Computed values

When the reaction RuCp2* → Ru(cyclo[CCHCHCHCH])(Cp)* + H* on Ru(0001) precovered with 7.5 NH per nm² (1.59 nm² surface supercell) is calculated with optB88-vdW//rev-vdW-DF2 (remark: the same calculation in rev-vdW-DF2 missed its lab check on clean surfaces' barriers; the layer has a lower arrangement that the search missed; any barrier to entering the layer is left out), the saddle-point energy with respect to the gaseous reactant is -0.29 eV.
We ran RPBE//rev-vdW-DF2 on the reaction HCHO* → HCO* + H* on Mo(110) precovered with 10.7 F per nm² (1.12 nm² cell) (remark: the layer has a lower arrangement that the search missed; the layer rearranges into a higher form than its reference, and a lower one may exist; any barrier to entering the layer is left out) and found that its saddle-point energy with respect to the gaseous reactant is -0.78 eV.
When AlI3* → AlI2* + I* on Al/Ni-terminated NiAl(110) with 3.0 EtCp/nm² preadsorbed (1.64 nm² surface supercell) is calculated with r2SCAN+rVV10//rev-vdW-DF2 (remark: the same calculation in rev-vdW-DF2 missed its lab check on clean surfaces' barriers; the saddle has no imaginary mode on a rigid slab; any barrier to entering the layer is left out), the saddle-point energy with respect to the gaseous reactant is -0.57 eV.
When the dissociation of adsorbed HCOOH into adsorbed HCOO and H on Ir(111) at an EtCp precoverage of 1.2 nm⁻² (1.61 nm² surface supercell) is calculated with optB88-vdW//rev-vdW-DF2 (remark: the same calculation in rev-vdW-DF2 missed its lab check on clean surfaces' barriers; any barrier to entering the layer is left out), the saddle-point energy with respect to the gaseous reactant is -0.52 eV.
We ran RPBE//rev-vdW-DF2 on the reaction NH3* → NH2* + H* on Rh(111) precovered with 1.3 hfac per nm² (1.57 nm² cell, hfac: hexafluoroacetylacetonate) (remark: any barrier to entering the layer is left out) and found that its saddle-point energy with respect to the gaseous reactant is 0.72 eV.